Simulation summary

r2SCAN-D4/SMD//B3LYP-D4 with no outer waters run on aqueous conversion of [Y(C2H4O7P2)(H2O)4]⁻ (capped trigonal prismatic, singlet, ligand bound by 3 phosphoryl O, protonated at alcohol O) to [Y(C2H5O7P2)(OH)(H2O)4]⁻ (dodecahedral, singlet, ligand bound by 3 phosphoryl O, protonated at alcohol O and phosphoryl O), balanced by liquid water; ligand, in any protonation state: 1-hydroxyethane-1,1-diphosphonate (remark: not checked against measurements) finished: standard Gibbs energy change at 25 °C = 19.8 kJ/mol
ωB97M-V/SMD//B3LYP-D4 with 12 explicit outer waters and a learned potential's vibrations run on aqueous conversion of [Pt(C6H5N3)(OH)4(H2O)] (octahedral, singlet, ligand bound by 1 ring N, protonated at ring N) to [Pt(C6H4N3)(OH)3(H2O)2] (octahedral, singlet, ligand bound by 1 ring N), balanced by liquid water; ligand, in any protonation state: benzotriazole (remark: not checked against measurements; unsure by about 10 kJ/mol) finished: standard Gibbs energy change at 25 °C = 1.0 kJ/mol
PBE0-D3(BJ)/SMD//B3LYP-D4 with no outer waters run on the aqueous conversion of [Pd(C2H3O2)2(H2O)2] (square planar, singlet, ligand bound by 2 carboxyl O) to [Pd(C2H3O2)2(H2O)] (square planar, singlet, ligand bound by 3 carboxyl O), balanced by liquid water; ligand, in any protonation state: acetate (remark: not checked against measurements) finished: standard Gibbs energy change at 25 °C = 16.4 kJ/mol
ωB97M-V/SMD//B3LYP-D4 with 12 explicit outer waters and a learned potential's vibrations run on aqueous conversion of [Sn(C6H4O7)(H2O)]²⁻ (seesaw, singlet, ligand bound by 1 alcohol O and 2 carboxyl O) to [Sn(C6H5O7)(OH)(H2O)]²⁻ (square pyramidal, singlet, ligand bound by 1 alcohol OH and 2 carboxyl O, protonated at coordinated alcohol O), balanced by liquid water; ligand, in any protonation state: citrate (remark: not checked against measurements; unsure by about 10 kJ/mol) finished: standard Gibbs energy change at 25 °C = 51.0 kJ/mol